δ-manganese orthogermanate, (010) slab, 13.9 Å film; HSE06 (remark: not the ground state); calculated VBM–CBM gap: 1.9 eV
wolframite-type scandium niobate [P2/c, no. 13], substitutional gold impurity at the scandium site, 1 in 4; r2SCAN+D3(BJ); total magnetic moment per cell: 2 μ_B; maximum site-projected spin moment: 0.917 μ_B
tetragonal SrAgCuSi$_{2}$ [I$\bar{4}$m2, no. 119], substitutional zinc impurity at the silicon site, 1 in 10; r2SCAN; density of states within about 0.4 eV of the Fermi energy: 0.333 states/eV per atom
Nb6WPd [I4/mmm]; HSE06; density of states within about 0.2 eV of the Fermi energy: 0.582 states/eV per atom
ThCl4 [I41/a]; OFR2 (remark: doubtful: it includes the strain energy of another functional's geometry); heat of formation: -2.4 eV atom⁻¹; vs observed: formation enthalpy -1186.8 kJ/mol (tetragonal, 298 K)
monoclinic vanadyl molybdate (VMoO$_{5}$) [Cm, no. 8], substitutional nitrogen impurity at the oxygen site (next to 1 Mo), 1 in 20; PBEsol; density of states within about 0.4 eV of the Fermi energy: 0.220 states/eV per atom
orthorhombic Ca$_{2}$MgPd$_{2}$ [Immm, no. 71]; SCAN+rVV10; density of states within about 0.2 eV of the Fermi energy: 0.402 states/eV per atom
orthorhombic Cr$_{5}$Fe$_{3}$ [Cmmm, no. 65]; r2SCAN (remark: doubtful: the run may have ended in a false, metastable or unconverged electronic or spin state); heat of formation: 0.2 eV atom⁻¹
monoclinic Ti$_{5}$NbNi$_{6}$Ag$_{3}$ [Cm, no. 8], close pair; PBEsol; density of states within about 0.4 eV of the Fermi energy: 0.868 states/eV per atom; energy change ΔE on forming the pair from isolated defects: 0.025 eV
Ti3Ir2Si3 [Cmcm], neutral Ti vacancy (10-fold site), 48-atom cell; optB88-vdW; density of states within about 0.4 eV of the Fermi energy: 0.684 states/eV per atom
hexagonal SrAl$_{2}$As$_{2}$ [P6$_{3}$/mmc, no. 194], (11$\bar{2}$0) slab, 6.0 Å film; PBEsol; surface formation energy: 0.9 J/m²
trigonal FeCo$_{3}$ [P$\bar{3}$m1, no. 164]; PBEsol; net magnetic moment μ: 1.1 μB per atom